Simulation summary

According to a fit to the RPA's screening (on r²SCAN's bands), Na$_2$SnCl$_6$ (R$\bar{3}$, #148) has a range-separation parameter of 1.25 Å⁻¹.
At the a fit to the RPA's screening (on r²SCAN's bands) level, MgIn$_2$Se$_4$ (I$\bar{4}$, #82) shows a range-separation parameter of 1.16 Å⁻¹.
At the a fit to the RPA's screening (on r²SCAN's bands) level, demicheleite-(I) (BiSI) (Pnma, #62) shows a range-separation parameter of 1.19 Å⁻¹.
At the a fit to the RPA's screening (on r²SCAN's bands) level, CdZn3Se4 (P-43m) shows a range-separation parameter of 1.20 Å⁻¹.
At the a fit to the RPA's screening (on r²SCAN's bands) level, AgAlGeSe$_4$ (I$\bar{4}$, #82) shows a range-separation parameter of 1.20 Å⁻¹.
At the a fit to the RPA's screening (on r²SCAN's bands) level, AgBiCl$_6$ (C2, #5) shows a range-separation parameter of 1.17 Å⁻¹.